- clean Ge(001)-(2×1) under −3.0% biaxial strain, neutral Al atom on Ge's site, 1.20 nm² surface cell: r²SCAN+rVV10 average aluminum–host bond length in the first atomic layer of the surface 2.50 angstrom, mean Al–host bond length with Al one atomic layer below the topmost layer 2.49 angstrom, average Al–host bond length, third atomic layer, between dimer rows 2.45 angstrom, mean Al–host bond distance at a third-layer site beneath a dimer row 2.68 angstrom, average length of the Al–host bonds in the fourth atomic layer, in the trough between dimer rows 2.44 angstrom, d̄(Al–host), fourth layer, under-row site 2.43 angstrom